Computed values

wurtzite AlN in P63mc, no. 186, gallium atom occupying an aluminum lattice site adjacent to a vacant nitrogen site (Ga_Al–Va_N), charge +3, atom: Ga with 3 N at 1.86 to 1.87 Å, part of the defect by r2SCAN ΔSCF (remark: such values missed their lab check, which had only other elements) -> core-level Ga 2p binding-energy shift (relative to Ga on Al's site at charge 0) 2.30 eV, initial-state part of the Ga 2p shift (relative to Ga on Al's site at charge 0) 2.39 eV, final-state (screening) part of the Ga 2p shift (relative to Ga on Al's site at charge 0) -0.09 eV
3-layer stack of α-In2Se3-type In2S3 (fourfold side down) in AbBcA BaAcB AbBcA stacking, site order: bottom to top, uppercase = anion by rev-vdW-DF2 (remark: not checked against measurements; rough, as the gap is nearly or fully closed) -> electrostatic potential step (vacuum above minus below) -2779.1 mV, out-of-plane 2D polarization (positive upward) -24.607 pC/m
otherwise H-passivated (110) surface of Si, band of the Si-H stretch of SiH bonded to three Si (2 modes per cell) beside the reacting site before the step SiH2Cl2(g) → SiHCl2* + H* (at two bonded surface atoms (bare Si and bare Si)), 1.3 nm² supercell by rev-vdW-DF2 -> harmonic wavenumber (intensity-weighted mean) 2061 cm-1
Ir(111)-supported Mg5 cluster, lowest-energy flat-lying configuration by r2SCAN+rVV10 -> shortest Mg-Mg distance within the cluster 3.00 Å, shortest distance to a surface Ir atom 2.54 Å, net Bader charge on the cluster 6.05 e, net Hirshfeld spin moment on the cluster 0.0 μB, adhesion energy against the free cluster frozen in this shape (positive if bound) 12.92 eV
rutile SnO2 in P42/mnm, Zn on Sn's site, charge +1, spin 3/2, about Cs symmetry, nucleus: Sn with 6 O at 2.06 to 2.09 Å, 4.24 Å from the atom with the most spin, mean of 2 alike by r2SCAN on HSE06 geometries (remark: a lower, rearranged state exists) -> net spin on the atom (in its Voronoi cell) 0.000 electrons
gas-phase reaction Hf(CH3O)(MeCp)2(CH3) + cyclo[OSiH2OSiH2] → Hf(OSiH2OSiH2(cyclo[C(CH3)CHCHCHCH]))(CH3O)(MeCp)(CH3), second reactant: a molecular model of a siloxane ring of two Si; surface modeled: silica by transition-state theory with Eckart tunneling on ωB97M-V//ωB97X-D3(BJ) (remark: not checked against measurements) -> log10 of the rate constant in cm³ molecule⁻¹ s⁻¹ (100 °C, high-pressure limit) -24.9, log10 of the rate constant in cm³ molecule⁻¹ s⁻¹ (200 °C, high-pressure limit) -22.9, log10 of the rate constant in cm³ molecule⁻¹ s⁻¹ (300 °C, high-pressure limit) -21.5, log10 of the rate constant in cm³ molecule⁻¹ s⁻¹ (400 °C, high-pressure limit) -20.6
ZnInGaO4 in R3m, no. 160, lithium atom occupying a gallium lattice site (Li_Ga), single-mode RTA at T = 300 K, ordered approximant, net defect charge -2 e, 1×10²⁶ defects/m³, e-ph scattering omitted by r2SCAN + T-matrix and Boltzmann transport (remark: this method missed its lab check on dopants that give free carriers; the defect's scattering is probably a little low; the real, disordered material conducts heat much less well) -> phonon mean free path (below which 50% of the heat is carried) 180 nm
non-crystalline Ga-Zn oxide of metal composition Ga:Zn = 1:5, O atom (bonded to 2 Ga and 1 Zn; to 2 Ga and 2 Zn without the defect; 3.85 Å from the defect) at interstitial H (charge -1; as a hydroxyl; nearest metals Zn at 2.3 Å, Zn at 2.5 Å, Zn at 2.8 Å, Zn at 3.0 Å and Zn at 3.4 Å) by HSE06 on r2SCAN geometries (remark: such values missed their lab check; a learned potential made the glass; metals trap two of the electrons, and in HSE06 such forms are almost never as stable as charge +1; includes a lasting rearrangement of the glass) -> quadrupole coupling C_Q of ¹⁷O 4.48 MHz
zinc-blende CdTe in F-43m, no. 216, tantalum atom occupying a cadmium lattice site (Ta_Cd) by DD-RSH-CAM -> lowest stable charge 0.00 e
alpha-quartz SiO2 in P3221, no. 154, aluminum atom occupying a silicon lattice site adjacent to a fluorine interstitial defect (Al_Si–F_i), M_tot = 1 μ_B at q = -1, M_tot = 0 μ_B at q = -2 by DFT-HSE06 (remark: it has rearranged away from the named sites; the pair isn't bound at some charges) -> mass-weighted displacement ΔQ between the charge states (-1/-2) 2.75 amu^½ Å, largest displacement of an atom between the charge states (-1/-2) 0.26 Å
reaction Ni(CH2CHCH2)(Cp)* → Ni(CH2CHCH2)* + (Cp)* on Si-terminated NiSi2(111) precovered with 5.2 I per nm², 1.15 nm² surface supercell by rev-vdW-DF2 (remark: this method missed its lab check on clean surfaces' barriers; DFT didn't follow the whole path; it binds differently on the clean surface; the clean surface's value is doubtful) -> energy of the transition state less that on the clean surface, both relative to the gas 1.26 eV
OH-terminated m-HfO2(001) (7.6 bridging OH nm⁻²), surface Hf atom (bonded to 6 O, and to Cl of the adsorbate; 1.2 Å below the adsorbate-free surface's top heavy atom) beside intact adsorbed Cl2, adsorption density 0.95 nm⁻² by PBEsol ΔSCF on r2SCAN+rVV10 geometries (remark: its lab check passed, but had no case like this; less sure for a transition metal in a compound) -> core-level Hf 4f7/2 binding-energy shift (relative to the substrate's own line) 0.06 eV
hexagonal GaN, cadmium atom occupying a gallium lattice site adjacent to a cadmium atom occupying a gallium lattice site (Cd_Ga–Cd_Ga), M_tot = 2 μ_B at q = 0, M_tot = 1 μ_B at q = -1 by HISS + one-dimensional multiphonon theory with HSE06 coupling (remark: the carrier changes its orbital on the way; from an extrapolated curve; near or past the s-wave limit, so it only shows fast capture; such values missed their lab check badly, and real capture can be far faster) -> direct multiphonon capture cross-section at 300 K (hole capture at charge -1) 2.1e-12 cm²
beta-Si3N4, cadmium atom occupying a silicon lattice site (Cd_Si), charge 0, spin 1, about Cs symmetry, nucleus: N with 2 Si at 1.73 Å and 1 Cd at 2.10 Å, with the most spin by r2SCAN on HSE06 geometries (remark: in a test radical the isotropic part was over 25% off the all-electron value) -> isotropic ¹⁴N hyperfine coupling a 22.6 MHz, axial ¹⁴N hyperfine coupling b (A∥ = a + 2b) 17.0 MHz
bixbyite In2O3 in Ia-3, Re on In's site, on the In site with 6 O neighbours at a mean 2.19 Å, net spin 0 μB at charge +4 and 1 μB at charge +3 by DFT-r2SCAN (remark: the host also self-traps holes; such barriers missed their lab check, and real ones can be far lower) -> classical capture barrier from the configuration-coordinate curves (hole capture at charge +3) 0.10 eV, Marcus capture barrier (hole capture at charge +3) 0.10 eV
amorphous In-Ga-Zn oxide (In:Ga:Zn = 5:1:6), Zn atom (bonded to 4 O; 3.09 Å from the defect) at an O vacancy with one H 2.7 Å away (charge -1; as H on metal; the missing O was bonded to 1 In and 3 Zn; the metals nearest to the vacant site are Zn at 1.6 Å, Zn at 1.8 Å, In at 2.0 Å, Zn at 2.2 Å and Zn at 3.1 Å) by HSE06 on r2SCAN geometries (remark: such values missed their lab check; a learned potential made the glass; it may ionize in a larger cell; metals trap two of the electrons, and in HSE06 such forms are almost never as stable as charge +1) -> quadrupole coupling C_Q of ⁶⁷Zn -17.4 MHz
CH3CHCH2 adsorbed on Rh(100) by rev-vdW-DF2 (remark: this method missed its lab check on binding energies) -> harmonic free energy of adsorption at 10 Pa (200 °C) -0.20 eV, harmonic free energy of adsorption at 10 Pa (300 °C) 0.06 eV, harmonic free energy of adsorption at 10 Pa (400 °C) 0.32 eV
PtAl2 in Fm-3m, no. 225, vacancy-mediated migration of molybdenum, on the Al sublattice, in a pair with one Al vacancy by RPBE on r2SCAN geometries -> magnetic moment of Mo (at the transition state) 1.50 μB
rhombohedral BaTiO3, molybdenum atom occupying a barium lattice site (Mo_Ba), best-case growth conditions for incorporation, μ_Mo = 0 eV and μ_Ba = -3.61 eV with the elemental standard states as zero by r2SCAN with HSE06 band edges (remark: not checked against measurements) -> formation energy with Fermi level at valence band top (charge +4) -7.38 eV, formation energy with Fermi level at valence band top (charge +3) -5.32 eV, formation energy with Fermi level at valence band top (charge +2) -3.11 eV, formation energy with Fermi level at valence band top (charge +1) -0.44 eV, formation energy with Fermi level in mid gap 0.54 eV
Ge(100)-(2×1), with one Br on each dimer atom, etch step (*Ge)2(*GeBr)GeBr + Cl(g) → (*Ge)2GeBrCl + *GeBr• (Cl• breaking the Ge-Ge dimer bond), 1.28 nm² cell by r2SCAN+rVV10 (remark: this method missed its lab check on barriers; a barrierless path may exist; semilocal DFT tends to lower or remove radicals' barriers) -> reverse barrier 0.06 eV
fluorinated w-ZnO(10-10) (11.9 F/nm²), ligand transfer F* + HI → I* + HF, which hands I to a top Zn atom (originally bonded to 4 F and 1 O), surface unit cell of 1.34 nm² by rev-vdW-DF2//r2SCAN+rVV10 (remark: r2SCAN+rVV10 missed its lab check on barriers; a more strongly bound state lies off this path; the surface is metastable, as it has a lower form) -> overall barrier (largest rise from any state to a later one, desorption included) 0.10 eV
WCl5 on the pristine bixbyite Y2O3 (111) surface, 0.52 intact molecules per nm² by r2SCAN+rVV10 -> net Bader charge on the adsorbate -0.55 e, vacuum level shift on adsorption 0.68 eV, magnitude of the adsorbate's Hirshfeld spin moment 1.00 μB
the aqueous oxidation of the Ge-Ge bond of GeH(GeH3)(OH)-GeH3 (a cluster model of germanium) by H2O2 with HF, 3 further explicit waters, etchant at 1 mol/L, its parts already together, multistep oxidation by ωB97M-V/SMD//B3LYP-D4 (remark: this method missed its lab check; no saddle was found, so a constrained structure stands in for it) -> electronic energy of the first transition state relative to the separated reactants (Ge-O forms and H transfer) 8.7 kJ/mol
amorphous Ga2O3, Ga atom (bonded to 5 O; 3.26 Å from the defect) at interstitial H (charge +1; as a hydroxyl; nearest metals Ga at 2.5 Å, Ga at 2.5 Å, Ga at 2.6 Å, Ga at 2.8 Å and Ga at 2.8 Å) by LAK on r2SCAN geometries (remark: such values missed their lab check; a learned potential made the glass) -> quadrupole coupling C_Q of ⁷¹Ga 18.1 MHz
shorted capacitor of tetragonal (P42/nmc) Hf0.5Zr0.5O2 (100) between O-ended RuO2(100) electrodes, 8 cation planes thick, ordered alloy, clamped to the polar phase's lattice, pseudocubic indices, fourfold axis in the plane along the polar phase's long axis, rutile RuO2 strained to fit the film, abrupt single-domain model, at the narrower of its two interfaces by r2SCAN+rVV10 (remark: not checked against measurements; an electrode reconstructed; the film reconstructed here) -> distance from the film's outermost cations to the electrode's first plane 1.59 Å, buckling of the electrode's first plane 0.78 Å, Bader charge of the nearer half of the electrode -1.46 e/nm², mean Bader charge of the film's outermost O -1.12 e, greatest height of the film's O beyond its outermost cations 1.56 Å
Ta2Si in I4/mcm, no. 140, free-standing [110] NW (diameter 0.84 nm), longitudinal transport at 300 K, one 30-atom Ta20Si10 unit per period by RPBE on rescaled r2SCAN geometries (remark: not checked against measurements; partly reconstructed from the ideal cut) -> ballistic conductance 1.89 G₀, ballistic conductance per cross-sectional area 0.261 ×10¹⁵ S/m², ratio to the bulk's ballistic conductance per area 0.656, ratio to the bulk's conductivity (at the same constant relaxation time) 0.356, share of the ballistic conductance in the majority spin channel 41 %
Ti2AlN in P63/mmc, no. 194, vacancy-mediated migration of silver, on the Al sublattice, in a pair with one Al vacancy by RPBE on r2SCAN geometries (remark: not checked against measurements) -> solute-vacancy binding energy (positive if they attract) -0.02 eV
Ga vacancy with added 3 H near the interface of amorphous SiO2 on amorphous InGaZnO4, a-InGaZnO4 side of interface 1, d = 2.6 Å by HISS (remark: one site in one model; includes a wider rearrangement of the stack; the same calculation in HSE06 missed its lab check) -> transition level above valence band of amorphous InGaZnO4 (+2/0) 1.39 eV
zinc-blende SiC, nitrogen atom occupying a carbon lattice site adjacent to a vacant silicon site (N_C–Va_Si), 3C polytype, charge -1, spin 1, about C3v symmetry, nucleus: Si with 4 C at 1.82 to 1.91 Å, 1.82 Å from the atom with the most spin, mean of 3 alike by r2SCAN on HSE06 geometries (remark: the isotropic part lacks core polarization) -> isotropic ²⁹Si hyperfine coupling a 12.5 MHz, axial ²⁹Si hyperfine coupling b (A∥ = a + 2b) 0.11 MHz
clean RuO2(110), ordered monolayer of the sulfonic acid C6H6O3S (R-SO3H → RSO3* + H*, R = phenyl, H* on a surface anion), 3.4 × 10¹⁴ molecules/cm², 2 per cell by BEEF-vdW on rev-vdW-DF2 geometries (remark: not checked against measurements; r2SCAN+rVV10's magnetism here may be an artefact; without spin, though the layer may be magnetic) -> reaction energy per molecule (from the uncoated surface and the gas, negative if favourable) -2.34 eV
rutile TiO2 in P42/mnm, Al on Ti's site next to F on O's site, charge +1, spin 1/2, about C1 symmetry, nucleus: O with 2 Ti at 1.90 to 1.99 Å and 1 Al at 1.92 Å, 2.67 Å from the atom with the most spin by DFT-HSE06 -> principal ¹⁷O hyperfine value (smallest in size) -1.58 MHz, principal ¹⁷O hyperfine value (middle in size) -1.73 MHz, principal ¹⁷O hyperfine value (largest in size) -14.7 MHz, core-polarization part of the isotropic ¹⁷O hyperfine coupling 3.42 MHz
non-crystalline HfAl2O5, reaction Al-O + H2 → Al-H + H-O of one molecule with one Al-O bond, min. found across such bonds by rev-vdW-DF2 on r2SCAN+rVV10 geometries (remark: the same calculation in r2SCAN+rVV10 missed its lab check on reaction energies; a learned potential made the glass; the search is unsure in glasses with a metal; the attacked bond doesn't fully break) -> reaction energy (from the free gas and the empty glass, negative if favourable) 0.74 eV